First-principles data

| Formula | System | Method | Remark | Integrated IR absorption intensity per cell, polarised along the surface normal [km/mol] |
|---|---|---|---|---|
| α-cristobalite SiO2(101) surface with 4.9 single silanol groups per nm² | band of the antisymmetric deformation of CH3 bonded to Si (6 modes per cell) at the reacting site before the step O-SiMe3* + SiCl4 → O-SiCl3* + SiMe3Cl (earlier: SiMe3(NMe2) binds at O-H and loses NMe2 as HNMe2), simulation cell of 1.6 nm² | HSE06-D3(BJ) | not checked against measurements | 10 |